Computed values

Task: estimate the r2SCAN+rVV10 result for C<sub>15</sub>H<sub>14</sub>O<sub>7</sub> in P2<sub>1</sub>.
Answer: hole mass (along b) 7.2 m_e and hole mass (at 2° from a) 24 m_e

Task: estimate the r2SCAN+rVV10 result for Rb<sub>4</sub>Ce<sub>3</sub>ThS<sub>8</sub> in R-3m.
Answer: volume 29.3 Å³/atom

Task: estimate the r2SCAN+U shifted to the HSE06 gap result for Fe<sub>5</sub>O<sub>4</sub>F<sub>8</sub> in Cmmm.
Answer: refractive index at 589 nm (along a) 2.57, refractive index at 589 nm (along b) 1.76 and refractive index at 589 nm (along c) 2.43

Q: What does r2SCAN give for Sr<sub>2</sub>Ir<sub>3</sub>CuGa<sub>4</sub> in P-4m2?
A: The states at the Fermi level is 0.44 per eV per atom.

Q: What does r2SCAN+rVV10 give for C2H9Ag2N2S3Sb in Pc?
A: The electrons per atom (filled shells, C 2p) is 2.9, the band centre from the valence band top (filled shells, C 2p) is -6.70 eV, the electrons per atom (filled shells, N 2p) is 4.0, the band centre from the valence band top (filled shells, N 2p) is -7.13 eV, the electrons per atom (filled shells, H 1s) is 0.6 and the band centre from the valence band top (filled shells, H 1s) is -7.22 eV.

Task: estimate the r2SCAN shifted to the HSE06 gap result for Nd<sub>2</sub>O<sub>2</sub>(O<sub>2</sub>) in C2/m.
Answer: refractive index at 589 nm (at 42° from c) 1.95, refractive index at 589 nm (along b) 1.96 and refractive index at 589 nm (at 35° from a) 2.06

Q: What does r2SCAN+rVV10 give for In<sub>3</sub>Te<sub>4</sub> in C2/m?
A: The interband ε2 (0.5 eV) is 8.2, the interband ε2 (0.75 eV) is 5.8, the interband ε2 (1 eV) is 9.2, the interband ε2 (1.25 eV) is 12, the interband ε2 (1.5 eV) is 15 and the interband ε2 (2 eV) is 12.

Q: What does r2SCAN+rVV10 give for Cu(H<sub>2</sub>PO<sub>2</sub>)<sub>2</sub> (copper(II) hypophosphite) in Pbca?
A: The Neel temperature is 5.4 K, the mean field temperature is 9.6 K, the Curie Weiss temperature is 8.2 K, the magnon bandwidth is 11 meV, the fastest magnon speed is 0.48 km/s and the slowest magnon speed is 0.39 km/s.

Task: estimate the HSE06 result for Cs<sub>2</sub>AgPuBr<sub>6</sub> in Fm-3m.
Answer: calculated least direct gap 3.13 eV

Q: What does r2SCAN give for Hf<sub>2</sub>PdCu<sub>3</sub> in P4mm?
A: The energy of formation is -0.34 eV/atom.

Task: estimate the r2SCAN result for La<sub>3</sub>Ni<sub>4</sub>Cu<sub>2</sub> in C2/m.
Answer: plasma frequency 3.07 eV, rms Fermi velocity 2.99 ×10⁵ m/s, resistivity times mean free path 16.7 ×10⁻¹⁶ Ω m², lowest plasma frequency 2.50 eV, highest plasma frequency 3.75 eV and resistivity times mean free path along best axis 11.8 ×10⁻¹⁶ Ω m²

Task: estimate the r2SCAN result for the 193Ir Mössbauer spectrum of CeIrIn in P-62m.
Answer: mean isomer shift against Ir metal 1.33 mm/s